Simulation summary

Crystal & Case & Method & Remark & Potential energy referenced to the undisturbed surface and a distant projectile [eV] \\
\hline
Si(100)-2×1 fully covered by Cl-Si-Si-Cl dimers & one impact of a neutral 15 eV Ar atom, incident along the normal, aimed at a point 0.1 Å from the middle of the widest gap between the top atoms, on a line that passes 1.90 Å from Si 1.2 Å below the top and 0.15 Å from Si 2.5 Å below the top, slab at 0 K, at the moment of the greatest force on the projectile & r2SCAN+rVV10 on r2SCAN geometries & not checked against measurements; one trajectory, not a mean & 9.17 \\
graphite(0001) & one impact of a neutral 5 eV Ar atom, incident at 60° from the normal, on a line that passes 1.74 Å from C at the top and 1.03 Å from C at the top, slab at 0 K, at the moment of the greatest force on the projectile & RPBE on r2SCAN geometries & not checked against measurements; one trajectory, not a mean & 1.12 \\
bare W(100) surface & one impact of a neutral 8 eV He atom, incident along the normal, on a line that passes 1.21 Å from W at the top and 1.58 Å from W at the top, slab at 0 K, at the moment of the greatest force on the projectile & r²SCAN & not checked against measurements; one trajectory, not a mean & 7.25 \\
fluorinated monoclinic HfO2(-111) at a coverage of 18.3 F nm⁻² & one impact of a neutral 25 eV Ar atom, incident along the normal, aimed at a point 0.1 Å from the highest atom, which is F, on a line that passes 0.08 Å from F 1.8 Å above the top and 0.69 Å from Hf at the top, slab at 0 K, at the moment of the greatest force on the projectile & RPBE on r2SCAN geometries & not checked against measurements; one trajectory, not a mean & 12.51 \\
bare Pt(111) surface & one impact of a neutral 6.8 eV Xe atom, incident angle 30° (0° = normal), undeflected path 0.83 Å from one Pt and 1.94 Å from a second, both in the topmost layer, sample at 0 K, frame with the highest force on the projectile & r2SCAN+rVV10 on r2SCAN geometries & not checked against measurements; one trajectory, not a mean & 3.69 \\
bare Mo(110) surface & one impact of a neutral 15 eV Ar atom, incident along the normal, on a line that passes 0.87 Å from Mo at the top and 0.84 Å from Mo 2.1 Å below the top, slab at 0 K, at the moment of the greatest force on the projectile & r2SCAN+rVV10 on r2SCAN geometries & not checked against measurements; one trajectory, not a mean & 9.47 \\
monolayer of MoS2 & one impact of a neutral 25 eV Ar atom, incident along the normal, aimed at a point 0.1 Å from the highest Mo atom, on a line that passes 1.77 Å from S at the top and 1.80 Å from S at the top, slab at 0 K, at the moment of the greatest force on the projectile & r2SCAN+rVV10 on r2SCAN geometries & not checked against measurements; one trajectory, not a mean & 17.33 \\